DFT results

According to hybrid DFT (HSE06), a Ge dangling bond (backed by two Si and one Ge) with added OH near the interface of SiO2 on relaxed Si0.5Ge0.5(001) (located in Si0.5Ge0.5, interface 1 at a distance of 1.4 Å) (remark: one site in one model; the site was built around H, so may be tight; a lower structure may be missing; its depth differs with its charge; not checked against measurements) has a binding energy with respect to a gas-phase OH radical, positive when bound, with charge q = 0 before and after of 3.41 eV, an E_bind (> 0 for bound) with respect to free OH•, E_F at VBM(Si0.5Ge0.5) of 3.38 eV, an OH-radical binding energy, positive if bound, Fermi level at the gap center of Si0.5Ge0.5 of 3.41 eV and an E_bind (> 0 for bound) with respect to free OH•, E_F at CBM(Si0.5Ge0.5) of 3.09 eV.